DFT results

Na2BiH [I4mm]; DFT-r2SCAN; mean atomic volume: 27.1 Å³ per atom
Mg2AuZn3 [R-3m]; PET-OMat-S (machine-learned potential); mean atomic volume: 17.2 Å³ per atom
ScTiMn4 [F-43m]; MS1 (remark: doubtful); mean atomic volume: 13.5 Å³ per atom
Cd4PbS4Se [R3m]; DFT-r2SCAN; mean atomic volume: 27.7 Å³ per atom
BaCaPtO3 [C2/m]; DFT-PBEsol; mean atomic volume: 15.1 Å³ per atom
ZrPtSn [F-43m], uniaxial strain ε = -1.5% along [001]; DFT-r2SCAN; mean atomic volume: 21.5 Å³ per atom
MgY2Ag [Fm-3m]; DFT-r2SCAN; mean atomic volume: 25.7 Å³ per atom
LiCa2NS [P4/mmm]; PET-MAD-S 1.6+D3(BJ) (machine-learned potential); mean atomic volume: 17.3 Å³ per atom
SnGe [R-3m], under an applied pressure of 1 GPa; DFT (LDA); mean atomic volume: 28.1 Å³ per atom
Ti8CN [Fm-3m]; DFT-r2SCAN; mean atomic volume: 14.7 Å³ per atom
Ba3Sc2ZrO9 [P-3m1]; DFT-PBEsol; mean atomic volume: 14.4 Å³ per atom
γ-Nb4N3 [I4/mmm]; DFT-r2SCAN; mean atomic volume: 11.9 Å³ per atom
TaAu2 [I4/mmm]; DFT (LDA); mean atomic volume: 16.7 Å³ per atom
KAg2 [Imma]; PET-OMAD-S (machine-learned potential); mean atomic volume: 25.6 Å³ per atom
SrClBr [R-3m]; DFT-r2SCAN; mean atomic volume: 31.3 Å³ per atom
VP4 (vanadium tetraphosphide) [C2/c], (100) biaxial strain, ε = -1.6%; DFT-PBEsol; mean atomic volume: 14.9 Å³ per atom
Mo2S2SeTe [Cm], (100) biaxial strain, ε = +1%; r2SCAN+D3(BJ); mean atomic volume: 20.5 Å³ per atom
La2CN2O2 [P-3m1]; DFT-PBEsol; mean atomic volume: 16.2 Å³ per atom
BaPtAuIn [R3m]; SevenNet-l3i5 (machine-learned potential); mean atomic volume: 27.7 Å³ per atom
La2PtSi3 [Imm2]; DFT-PBEsol; mean atomic volume: 21.2 Å³ per atom
BaBe2Sb2 [I4/mmm]; DFT-r2SCAN; mean atomic volume: 24.5 Å³ per atom
MgIrP [P-6m2]; TM; mean atomic volume: 16.1 Å³ per atom
Zn2SeS [P-4m2]; Stillinger-Weber (force field); mean atomic volume: 21.5 Å³ per atom
InGaAl2N4 [C2/m], at 4 GPa; MACE-MPA-0 (machine-learned potential); mean atomic volume: 9.8 Å³ per atom